Calculated properties

compound, case, method, remark, log10 of the ratio of the uptake rate on Si3N4 to that on SiO2 at 150 °C, log10 of the ratio of the uptake rate on Si3N4 to that on SiO2 at 250 °C, log10 of the ratio of the uptake rate on Si3N4 to that on SiO2 at 350 °C
a-Si3N4 with 4.3×10¹⁴ cm⁻² NH2 and 4.3×10¹⁴ cm⁻² NH versus a-SiO2 with 4.1×10¹⁴ cm⁻² OH, "initial uptake of Mo(CO)6 with no inhibitor, precursor partial pressure 10 Pa", transition-state theory on rev-vdW-DF2//r2SCAN+rVV10 (no better than guessing on published processes), "this method missed its lab check on sticking probabilities; first steps on ideal surfaces, not a film's selectivity; one patch of a glass that a learned potential made; the slab has a lower form; this approach missed its lab check on selectivity", -1.6, -1.3, -1.0